Within SCAN, tetragonal Lu2MgOY in P4/mmm, no. 123 is found to have a computed bandgap energy of 0.00 eV.
Within GLLB-SC, rhombohedral N2SiZn in R-3m, no. 166 (+1% uniaxial strain along [0001]) is found to have a computed bandgap energy of 3.94 eV.
Within HSE06, Be6S5O in P31m is found to have a computed bandgap energy of 4.46 eV.
Within HSE03, hexagonal Ni2Zn3Zr in P6/mmm, no. 191 is found to have a computed bandgap energy of 0.00 eV.
triclinic AgAuN4Te2 in P-1, no. 2 was studied in rVV10, where its computed bandgap energy equals 0.42 eV.
Within DD-RSH-CAM, tetragonal Ge2NbO8Sc in I-4m2, no. 119 (on the lattice of YGe2NbO8) is found to have a computed bandgap energy of 5.67 eV.
Within HSE06, tetragonal Ru2TiY in P4/mmm, no. 123 is found to have a computed bandgap energy of 0.00 eV.
KNaTl2Br4 in P2/m was studied in PBEsol, where its computed bandgap energy equals 2.82 eV.